AlInS2 [#166] / r2SCAN / volume per atom: 20.4 Å3/atom
RbLiBr2 [#129] / PBEsol / electron effective mass m*: 0.35 m_0